Simulation summary

compound	space group	case	expt.	functional	remark	result
WSi2	-	(110)-oriented film, about 9 Å thick, with Ta for the outermost W	-	DFT (PBEsol)	-	average nearest-neighbor distance ⟨d_NN⟩ 2.580 Å; out-of-plane distance between the outermost atoms 6.831 Å; separation between a replacement atom and the closest atom in the rest of the thin film 2.601 Å
gamma-Ge3N4	Fd-3m	-	-	PBEsol0	-	calculated largest spacing between adjacent energy levels near the Fermi level 4.040 eV; calculated HOMO-LUMO gap 4.040 eV
ordered Zr0.5Ti0.5N	R-3m	(11-20) slab, 6.3 Å film	-	DFT (PBE)	-	calculated energy band gap 0.00 eV
MgHg2Zn3S6	Cm	Cu_Zn (site 3 of 3), 1 in 6	-	DFT (PBEsol)	doubtful	net μ_spin per cell 0.105 μB; max. atomic spin moment m_s 0.034 μB
ordered Sn0.5Ge0.5	P-3m1	-	-	DFT-LDA	-	near-Fermi-level density of states (DOS, window half-width ≈ 0.4 eV) 0.501 states/eV per atom
TiCrH	Amm2	(110) slab, 5.0 Å film	-	DFT (PBEsol)	doubtful	near-Fermi-level density of states (DOS, window half-width ≈ 0.2 eV) 0.891 states/eV per atom
wurtzite AlAs	P63mc	(10-10) surface, 3.5 Å film	AlAs (F-43m): electron affinity 3.5 eV (approximate value)	r2SCAN+D3(BJ)	-	E_vac − E_CBM 3.05 eV
AuPS4	I-4	(100) slab, 13.1 Å film	-	DFT (PBE)	-	surface energy -0.27 J/m²
willemite-II Si3N4	-	Li_i (q = 0), 28-atom cell	-	DFT-LDA	doubtful	net μ_spin per cell 0.024 μB; max. atomic spin moment m_s 0.000 μB
Fe2CoNi	P4/mmm	(110) slab, 4.1 Å film	-	r2SCAN meta-GGA	-	max. atomic spin moment m_s 3.093 μB
Ta2NbN3	R32	-	-	r2SCAN+D3(BJ)-ATM+SOC	-	enthalpy of formation -1.38 eV/atom
ZrTaS4	P2/m	sheet, 2 layers	-	PBE+D3(BJ)	-	near-Fermi-level density of states (DOS, window half-width ≈ 0.2 eV) 0.352 states/eV per atom
fcc Cu	-	(110) slab, 3.8 Å film	work function 4.7 eV (fcc, (110) face)	DFT (PBEsol)	-	E_vac − E_F 4.55 eV
K2Sb4S7	C2/c	V_S (q = 0) (site 1 of 4), 26-atom cell, from the pure elements	-	r2SCAN+D4	doubtful: it includes the strain energy of another functional's geometry	formation enthalpy 1.80 eV
Zr2SnSiO8	I-4m2	-	-	SevenNet-0 (machine-learned potential)	-	Voigt–Reuss–Hill shear modulus 59.99 GPa; E_Hill 162.3 GPa; C11 306.1 GPa; C12 93.35 GPa; C13 121.1 GPa; C33 382.9 GPa
In6Te3Se2S	Cm	ultrathin sheet, 1 layer	-	PBE+D3(BJ)	-	average nearest-neighbor distance ⟨d_NN⟩ 2.708 Å; out-of-plane distance between the outermost atoms 5.520 Å; lattice constant a 7.153 Å